| compound | case | theory | remark | result |
|---|---|---|---|---|
| Si(111) terminated with one H per outermost Si atom | etch step (*Si)Ge(OH)3 + HF(g) + H2O(g) → *SiH + GeF(OH)3(g) + H2O(g) (HF breaking the last Ge-Si back bond, with H2O as the proton's relay), surface unit cell of 1.15 nm² | transition-state theory on HSE06-D3(BJ)//r2SCAN+rVV10 | r2SCAN+rVV10 missed its lab check on barriers | log10 of the unimolecular rate constant in s⁻¹ at 25 °C, adsorbed state to transition state -29.8; log10 of the unimolecular rate constant in s⁻¹ at 250 °C, adsorbed state to transition state -12.1; log10 of the unimolecular rate constant in s⁻¹ at 600 °C, adsorbed state to transition state -2.6 |
| otherwise bare Si(001)-2×1 with a single-atomic-layer Ge termination | reaction SiH2* → Si* + H2(g) (elimination from an adsorbed fragment; the group's H leaves with one of its own H atoms) bridging the two atoms of one dimer (Ge and Ge), surface cell area 2.36 nm² | transition-state theory on rev-vdW-DF2//r2SCAN+rVV10 | not checked against measurements; a higher saddle may lie on the way | lg(k/s⁻¹) at 400 °C 1.1; lg(k/s⁻¹) at 600 °C 3.8; lg(k/s⁻¹) at 800 °C 5.6; lg(k/s⁻¹) at 1000 °C 6.7 |